Computed values

Crystal	Space group	Case	Method	Result
Ta₆CN₂	P3̄1m	-	DFT (r2SCAN)	enthalpy of formation -0.9 eV atom⁻¹
Al₂GaP₃	C222₁	-	DFT (r2SCAN)	average volume per atom 20 A^3/atom
Ir₂Si₃	P3̄m1	lattice fixed to that of Co₂Si₃	HSEsol	calculated VBM–CBM gap 0.0 eV
ordered Ge₁.₅Sn₁.₅C	R3m	-	DFT-LDA	DOS within ~0.2 eV of EF 0.189 states/eV per atom
ordered Sb₂Te₂Se₀.₅S₀.₅	P2/m	-	r²SCAN+D3(BJ)	lowest optical phonon frequency at Γ (imaginary shown as negative) 42.15 1/cm
Hf2GaSb3	P-4m2	at 6 GPa	DFT (PBEsol)	calculated VBM–CBM gap 0.0 eV
Cd2Zn3SSe4	R3m	-1.5% biaxial strain in the (11-20) plane	PET-OMat-S+D3(BJ) (machine-learned potential)	average volume per atom 24 A^3/atom
ordered Ta₀.₇₅Nb₀.₂₅As	C2	-	r²SCAN+SOC	average volume per atom 17 A^3/atom